First-principles data

We ran MACE-MPA-0 (machine-learned potential) on AuInAs2 in C2/m and found that its bulk modulus is 46 GPa.
We ran r²SCAN on Li2MgSiS4 in I-42m and found that its bulk modulus is 47 GPa.
We ran PET-OMat-S (machine-learned potential) on Sc4SnBiN2 in P-6m2 and found that its bulk modulus is 101 GPa.
We ran SevenNet-l3i5 (machine-learned potential) on scandium arsenate in Cmcm and found that its bulk modulus is 75 GPa.